Computed values

Crystal & Space group & Theory & Electron effective mass [m_e] \\
\hline
Cr2SeSCl2 & Pmm2 & r²SCAN+rVV10 & 0.50 \\
mullite-type Bi$_2$Ga$_4$O$_9$ & - & r2SCAN meta-GGA & 0.66 \\